First-principles data

Crystal; Symmetry; Case; Method; Result
Ba3Cu4Sb4; C2/m; at a pressure of 2 GPa; PBEsol; D(E) averaged from about 0.4 eV below to about 0.4 eV above E_F 0.256 states/eV per atom
Au5Os2Si; Pbam; -; PBEsol; D(E) averaged from about 0.4 eV below to about 0.4 eV above E_F 0.597 states/eV per atom
Cl2OW; C2/m; -; TASK; D(E) averaged from about 0.4 eV below to about 0.4 eV above E_F 0.227 states/eV per atom
Pt3SnTe8; P2/m; -1.5% biaxial strain parallel to (010); r2SCAN; "D(E) averaged from about 0.4 eV below to about 0.4 eV above E_F 0.319 states/eV per atom; total energy per atom referenced to zero strain 3.337 meV/atom; ⟨σ_∥⟩ (tension positive) -1.285 GPa"